Simulation summary

When Ga_N in wurtzite GaN (P6_3mc, hexagonal) (charge -1, spin 1/2, about Cs symmetry, nucleus: Ga with 3 N at 1.93 to 1.96 Å and 1 Ga at 2.26 Å, 2.26 Å from the atom with the most spin) is calculated with DD-PBE0 on HSE06 geometries, the nuclear quadrupole coupling constant (NQCC) of gallium-69 is -8.06 MHz and the spin-up minus spin-down electron count in the atom's Voronoi cell is 0.160 electrons.